With HSE06, we obtain for the ordered Mg₀.₂Cd₀.₄Hg₀.₄S(100) surface (Imm2) (6.2 Å thick) a conduction band minimum below the vacuum level of 4.04 eV.